Computed values

LaTaON2 [Pmc21] was studied in r2SCAN shifted to the HSE06 gap, where its n (E ∥ a, λ = 589 nm) equals 3.26, its RI at 589 nm (along b) equals 2.85 and its refractive index n_c at 589 nm equals 2.96.
K2Cu3PdF12 [C2] was studied in r2SCAN+U, where its net spin moment equals 0.00 μ_B/atom.